{"formula": "a-Hf₀.₅₈Si₀.₂₉Ti₀.₁₃O₂", "xc": "r2SCAN+rVV10", "remark": "a learned potential made the glass; this method failed its lab check; its conductivities tend to be low", "Allen-Feldman thermal conductivity (600 K) [W/(m K)]": 0.839}
{"formula": "amorphous Zr33Ti30Hf23Al14 oxide", "xc": "r2SCAN+rVV10", "remark": "a learned potential made the glass; this method failed its lab check; its conductivities tend to be low", "Allen-Feldman thermal conductivity (100 K) [W/(m K)]": 0.430, "Allen-Feldman thermal conductivity (150 K) [W/(m K)]": 0.629, "Allen-Feldman thermal conductivity (200 K) [W/(m K)]": 0.781, "Allen-Feldman thermal conductivity (250 K) [W/(m K)]": 0.892, "Allen-Feldman thermal conductivity (400 K) [W/(m K)]": 1.08, "Allen-Feldman thermal conductivity (500 K) [W/(m K)]": 1.13}
{"formula": "amorphous InGaZnO4", "case": "Pb on In's site, mean over sites", "xc": "HSE06", "remark": "this method missed its lab check; a learned potential made the glass; only 3 of 6 sites gave a value; often inside a band", "vertical level above valence band (charge +1 to 0) [eV]": 2.91, "vertical level below conduction band (charge +1 to 0) [eV]": -0.22}
{"formula": "a-Ge₀.₂₃Sb₀.₄₇Te₀.₃", "xc": "r2SCAN+rVV10", "remark": "a learned potential made the glass; this method failed its lab check; its conductivities tend to be low", "Allen-Feldman thermal conductivity (600 K) [W/(m K)]": 0.160}
{"formula": "a-Ge₀.₂₈As₀.₂₁Se₀.₅₁", "xc": "r2SCAN+rVV10", "remark": "a learned potential made the glass", "electronic dielectric constant": 8.81, "static dielectric constant": 13.2}
{"formula": "a-La–Hf–O (18.2 at.% La, 18.2 at.% Hf and 63.6 at.% O)", "case": "nitrogen-on-oxygen substitution (N(O))", "xc": "HSE06", "remark": "this method missed its lab check; a learned potential made the glass", "standard deviation over sites of the vertical level above valence band (charge 0 to +1) [eV]": 0.29, "standard deviation over sites of the vertical level above valence band (charge 0 to -1) [eV]": 0.42, "standard deviation over sites of the vertical level above valence band (charge -1 to 0) [eV]": 0.38}
{"formula": "a-Si₀.₆₃P₀.₂₅Y₀.₁₂O₂.₀₆₅", "xc": "r2SCAN+rVV10", "remark": "a learned potential made the glass", "Cahill-Pohl minimum thermal conductivity at 300 K [W/(m K)]": 0.97, "Cahill-Pohl minimum thermal conductivity at high temperature [W/(m K)]": 1.1, "longitudinal speed of sound [km/s]": 5.26, "transverse speed of sound [km/s]": 3.08}
{"formula": "amorphous Fe₀.₈₅B₀.₁₅ alloy", "xc": "r²SCAN", "remark": "a learned potential made the glass", "harmonic heat capacity (100 K) [J/(g K)]": 0.236, "harmonic heat capacity (150 K) [J/(g K)]": 0.333, "harmonic heat capacity (200 K) [J/(g K)]": 0.390, "harmonic heat capacity (250 K) [J/(g K)]": 0.424, "harmonic heat capacity (300 K) [J/(g K)]": 0.446, "harmonic heat capacity (400 K) [J/(g K)]": 0.471}
{"formula": "a-SiAlOxNy (Si:Al = 53:47, O:N = 58:42)", "xc": "r2SCAN with HSE06's shift", "remark": "a learned potential made the glass", "calculated Tauc gap [eV]": 5.229, "refractive index at 633 nm": 1.789}
{"formula": "amorphous In81Sn11Zn8 oxide", "xc": "r2SCAN+rVV10", "remark": "a learned potential made the glass", "harmonic heat capacity (500 K) [J/(g K)]": 0.422, "harmonic heat capacity (600 K) [J/(g K)]": 0.434}
{"formula": "a-Ta₀.₇₃Al₀.₂₇O₂.₂₃", "xc": "r2SCAN+rVV10", "remark": "a learned potential made the glass", "density [g/cm³]": 6.726, "Young's modulus [GPa]": 93.175, "mean coordination of the cations": 5.286, "mean bond length [Å]": 1.915, "formation energy [eV/atom]": -3.051}
{"formula": "amorphous In35Zn26W20Sn19 oxide", "xc": "r2SCAN+rVV10", "remark": "a learned potential made the glass", "mean Born charge (In) [e]": 3.44, "mean Born charge (O) [e]": -2.08, "mean Born charge (Sn) [e]": 4.11, "mean Born charge (W) [e]": 5.42, "mean Born charge (Zn) [e]": 2.27}